Within HSE06, a neutral vacant aluminum site in FeAlF6 [R-3, No. 148] (32 atoms/cell) is found to have a mean radial displacement of the defect's first coordination shell (positive outward) of 0.257 Å and a largest displacement magnitude among host-lattice atoms of 0.258 Å.